Formula; Symmetry; Method; Remark; ΔE_mix vs. I4/m Ba2CaRuO6 and I4/m Sr2CaRuO6 [meV atom⁻¹]
BaSrCaRuO6; I-4; PBEsol+SOC; doubtful: the cell and its end members may not have kept one structure; 5.599